{"formula": "Sc2SiTe", "sg": "R-3m", "xc": "OFR2", "V/N [Å³ per atom]": 22.6}
{"formula": "ordered BaGa2Se1.5S0.5Te2", "sg": "Pm", "xc": "PET-MAD-S 1.6 (machine-learned potential)", "polycrystalline shear wave velocity [km/s]": 1.788, "Debye temperature (elastic) [K]": 185.5}
{"formula": "InGa3Sb4", "sg": "Cm", "xc": "HSE06", "electron effective mass [m_e]": 0.03}
{"formula": "SrPd2Al3", "sg": "P6/mmm", "xc": "PET-MAD-S 1.6 (machine-learned potential)", "V/N [Å³ per atom]": 18.8}
{"formula": "ordered In0.5Ga0.5Se", "sg": "R3m", "xc": "PBEsol", "remark": "doubtful: differences from other cells or methods may come from unequal k-meshes, smearings or other settings", "linear CTE α_avg (300 K) [ppm/°C]": 22.17, "mean Gruneisen parameter ⟨γ⟩ (300 K)": 1.937}
{"formula": "Sc3Hf2ZrNi6", "sg": "C2/m", "xc": "PBEsol", "density of states within about 0.4 eV of the Fermi energy [states/eV per atom]": 0.862, "Voigt–Reuss–Hill shear modulus [GPa]": 46.35, "Hill Young's modulus EH [GPa]": 125.2, "ω_max(Γ) of the simulation cell [cm^-1]": 239.6, "ν_VRH": 0.351, "speed of sound (longitudinal, polycrystalline) [km/s]": 4.910}
{"formula": "PbCdSnS3", "sg": "P3m1", "case": "-1.5% biaxial strain in the (0001) plane", "xc": "PBEsol", "remark": "without LO-TO splitting", "maximum zone-center phonon frequency (no LO-TO splitting) [cm^-1]": 249}
{"formula": "InSnSb", "sg": "P63mc", "xc": "LDA", "V/N [Å³ per atom]": 28.1}
{"formula": "Ca2MgAl2Se6", "sg": "P1", "xc": "optB86b-vdW", "directional harmonic mean hole mass ⟨1/mh*⟩⁻¹ [m_e]": 1.691}
{"formula": "BeZn2SeTe2", "sg": "P3m1", "xc": "r2SCAN", "V/N [Å³ per atom]": 24.6}
{"formula": "Ti3CuRh2", "sg": "P4/mmm", "xc": "HSE06", "remark": "without LO-TO splitting", "maximum zone-center phonon frequency (no LO-TO splitting) [cm^-1]": 265}
{"formula": "alpha-PbO", "sg": "P4/nmm", "experimental value": "PbO (phase not stated): thermal conductivity 2.9 W/(m K) (polycrystal, 311 K), thermal conductivity 2.8 W/(m K) (298 K)", "xc": "r²SCAN+rVV10", "lowest ω_opt(Γ) (< 0 if imaginary) [cm^-1]": 86.15, "mean κ_lat (T = 300 K) [W/mK]": 7.994, "phonon thermal conductivity κph in the plane normal to c at room temperature [W/mK]": 11.00, "phonon thermal conductivity along the c-axis at room temperature [W/mK]": 1.979, "direction-averaged lattice contribution to the thermal conductivity at room temperature with every element isotopically pure [W/mK]": 8.004}